YF3 (No. 59) was studied in r²SCAN, where its magnetic moment per atom equals 0.00 μB/atom.